Cs1 Nb1 Rb2 Se4 [I4̄2m, no. 121] by DFT (PBEsol) -> electron effective mass 1.01 m_0